Simulation summary

Compound	Space group	Case	Method	Electron effective mass [m0]
tetragonal ordered In<sub>0.5</sub>Al<sub>0.5</sub>Se	I-42d, tetragonal	at 0.5 GPa	WC	0.33
orthorhombic ZrHf<sub>2</sub>SiO<sub>8</sub>	Cmm2, orthorhombic	-	DFT (PBEsol)	0.75
rhombohedral Ga<sub>4</sub>HgAs<sub>4</sub>Se	R3m, rhombohedral	-	mBEEF	0.03
rhombohedral InCuSi<sub>2</sub>O<sub>6</sub>	R3, rhombohedral	+1% biaxial strain in the (0001) plane	r2SCAN meta-GGA	0.37